Simulation summary

- monoclinic Mo<sub>8</sub>P<sub>5</sub> (Pm), substitutional carbon on the phosphorus site (C<sub>P</sub>) (site 3 of 5), 1 of 10 replaced: PBEsol D(E) averaged from about 0.4 eV below to about 0.4 eV above E<sub>F</sub> 0.583 states/eV per atom
- Ta5VFeIr (Pmm2): PBEsol D(E) averaged from about 0.4 eV below to about 0.4 eV above E<sub>F</sub> 0.695 states/eV per atom, G<sub>VRH</sub> 116.9 GPa, aggregate Young's modulus Y (VRH) 302.5 GPa, frequency of the highest optical mode at Γ in the computed cell 323.3 cm-1, enthalpy of mixing ΔH<sub>mix</sub> from the Pm-3 end members V<sub>6</sub>FeIr and Ta<sub>6</sub>FeIr 27.99 meV per atom, ν<sub>VRH</sub> 0.294
- trigonal Ta<sub>3</sub>HfC<sub>2</sub> (P-3m1), substitutional zirconium on the hafnium site (Zr<sub>Hf</sub>), 1 of 6 replaced: PBEsol D(E) averaged from about 0.4 eV below to about 0.4 eV above E<sub>F</sub> 0.526 states/eV per atom
- monoclinic SnNbLi<sub>4</sub>F<sub>12</sub> (C2/m): r2SCAN (remark: doubtful: the average over energy may be far from the value at the Fermi level itself, and can even change the other way) D(E) averaged from about 0.4 eV below to about 0.4 eV above E<sub>F</sub> 0.456 states/eV per atom
- C14 Mn<sub>2</sub>Nb, neutral missing niobium atom (V<sub>Nb</sub>), calculated in a cell of 36 atoms: OFR2 D(E) averaged from about 0.4 eV below to about 0.4 eV above E<sub>F</sub> 1.323 states/eV per atom
- MgLa2Ir3Ge4 (C222): HSE06 D(E) averaged from about 0.4 eV below to about 0.4 eV above E<sub>F</sub> 0.438 states/eV per atom
- MnFeNi14 (P4/mmm), neutral Mn-on-Ni antisite (site 2 of 5), 32-atom cell: PBEsol D(E) averaged from about 0.4 eV below to about 0.4 eV above E<sub>F</sub> 1.224 states/eV per atom, spin polarization near E<sub>F</sub> -36.87 %, total spin magnetic moment of the cell 31.41 Bohr magnetons, maximum site-projected spin moment 3.098 Bohr magnetons
- FeAl3Si2 (I4cm): HSE06 D(E) averaged from about 0.4 eV below to about 0.4 eV above E<sub>F</sub> 0.176 states/eV per atom
- cubic ZnCoSb (F-43m): r2SCAN D(E) averaged from about 0.4 eV below to about 0.4 eV above E<sub>F</sub> 0.724 states/eV per atom
- tetragonal ZnAg<sub>5</sub>Mg (P4/mmm), neutral missing silver atom (V<sub>Ag</sub>) (12-fold site), calculated in a cell of 28 atoms: HSE12 D(E) averaged from about 0.4 eV below to about 0.4 eV above E<sub>F</sub> 0.269 states/eV per atom
- triclinic AuAg<sub>7</sub> (P-1): PBEsol D(E) averaged from about 0.4 eV below to about 0.4 eV above E<sub>F</sub> 0.257 states/eV per atom
- triclinic FeMn<sub>5</sub> (P1): r2SCAN+rVV10 D(E) averaged from about 0.4 eV below to about 0.4 eV above E<sub>F</sub> 1.252 states/eV per atom
- orthorhombic MoZrGe (Pnma): r2SCAN+SOC D(E) averaged from about 0.4 eV below to about 0.4 eV above E<sub>F</sub> 0.439 states/eV per atom
- triclinic Mo<sub>10</sub>Zr<sub>10</sub>B<sub>2</sub>C<sub>13</sub> (P-1), closely spaced impurity pair: HSE06 D(E) averaged from about 0.4 eV below to about 0.4 eV above E<sub>F</sub> 0.368 states/eV per atom
- monoclinic In<sub>2</sub>Ca<sub>5</sub> (C2/c), neutral missing indium atom (V<sub>In</sub>), calculated in a cell of 28 atoms: PBEsol D(E) averaged from about 0.4 eV below to about 0.4 eV above E<sub>F</sub> 0.690 states/eV per atom
- hexagonal W<sub>2</sub>N<sub>3</sub>, substitutional fluorine on the nitrogen site (F<sub>N</sub>) (3-fold site), 1 of 24 replaced: r2SCAN+D3(BJ) D(E) averaged from about 0.4 eV below to about 0.4 eV above E<sub>F</sub> 0.307 states/eV per atom
- La10Sn3Sb3 (P-62m), neutral Sn vacancy, 32-atom cell: WC D(E) averaged from about 0.4 eV below to about 0.4 eV above E<sub>F</sub> 1.158 states/eV per atom
- Li9MgCo2O3 (P-3m1): r2SCAN (remark: doubtful: the run may have ended in a false, metastable or unconverged electronic or spin state) D(E) averaged from about 0.4 eV below to about 0.4 eV above E<sub>F</sub> 0.370 states/eV per atom, spin polarization near E<sub>F</sub> -84.37 %, enthalpy of mixing ΔH<sub>mix</sub> from the Pm-3m end members Li<sub>3</sub>MgO and Li<sub>3</sub>CoO -9.172 meV per atom
- rhombohedral Ga<sub>3</sub>Co<sub>4</sub>Mn (R-3m), substitutional iron on the cobalt site (Fe<sub>Co</sub>) (8-fold site), 1 of 16 replaced: r2SCAN (remark: doubtful: the average over energy may be far from the value at the Fermi level itself, and can even change the other way) D(E) averaged from about 0.4 eV below to about 0.4 eV above E<sub>F</sub> 0.583 states/eV per atom, spin polarization near E<sub>F</sub> 1.18 %
- hP12-WB2 (P63/mmc): PBEsol+SOC D(E) averaged from about 0.4 eV below to about 0.4 eV above E<sub>F</sub> 0.269 states/eV per atom
- tetragonal ordered Hf<sub>1.5</sub>Zr<sub>0.5</sub>Pd (P4mm), neutral antisite zirconium on the hafnium sublattice (Zr<sub>Hf</sub>) (next to 9 Hf and 5 Pd), calculated in a cell of 24 atoms: r2SCAN D(E) averaged from about 0.4 eV below to about 0.4 eV above E<sub>F</sub> 0.642 states/eV per atom
- orthorhombic Ag<sub>5</sub>IrSc<sub>6</sub> (Immm): r2SCAN D(E) averaged from about 0.4 eV below to about 0.4 eV above E<sub>F</sub> 0.734 states/eV per atom
- orthorhombic Pd<sub>4</sub>Zr<sub>3</sub>P<sub>4</sub> (Immm), substitutional tellurium on the phosphorus site (Te<sub>P</sub>) (8-fold site), 1 of 12 replaced: optB88-vdW D(E) averaged from about 0.4 eV below to about 0.4 eV above E<sub>F</sub> 0.408 states/eV per atom
- Sr8RhAu2 (C2/m): PBEsol D(E) averaged from about 0.4 eV below to about 0.4 eV above E<sub>F</sub> 0.687 states/eV per atom
- tetragonal ordered Hf<sub>0.5</sub>Ti<sub>0.5</sub>VGe (I4mm), substitutional tantalum on the vanadium site (Ta<sub>V</sub>), 1 of 10 replaced: SCAN+rVV10 D(E) averaged from about 0.4 eV below to about 0.4 eV above E<sub>F</sub> 0.554 states/eV per atom
- WAs2 (C2/m), neutral Au interstitial, 36-atom cell: HSE06 D(E) averaged from about 0.4 eV below to about 0.4 eV above E<sub>F</sub> 0.267 states/eV per atom
- tetragonal WTa (P4/nmm): PBEsol D(E) averaged from about 0.4 eV below to about 0.4 eV above E<sub>F</sub> 0.684 states/eV per atom
- trigonal MoNbZrN<sub>3</sub> (P-3m1), substitutional indium on the molybdenum site (In<sub>Mo</sub>), 1 of 8 replaced: HSE06 D(E) averaged from about 0.4 eV below to about 0.4 eV above E<sub>F</sub> 0.295 states/eV per atom
- rhombohedral Cu<sub>5</sub>Mg (R32), neutral hydrogen interstitial (H<sub>i</sub>), calculated in a cell of 24 atoms: r2SCAN D(E) averaged from about 0.4 eV below to about 0.4 eV above E<sub>F</sub> 0.269 states/eV per atom
- trigonal NbTa<sub>5</sub>C<sub>6</sub> (P-3m1), neutral missing niobium atom (V<sub>Nb</sub>), calculated in a cell of 48 atoms: HSE06 D(E) averaged from about 0.4 eV below to about 0.4 eV above E<sub>F</sub> 0.249 states/eV per atom
- Ga2Al3N3P2 (R3m), Ge substituting for P (next to 1 Al and 3 Ga), 1 in 8: MS-PBEl D(E) averaged from about 0.4 eV below to about 0.4 eV above E<sub>F</sub> 0.099 states/eV per atom
- PtTiNb2S8 (P3m1), neutral Pt-on-S antisite (site 5 of 8), 36-atom cell: rVV10 D(E) averaged from about 0.4 eV below to about 0.4 eV above E<sub>F</sub> 0.430 states/eV per atom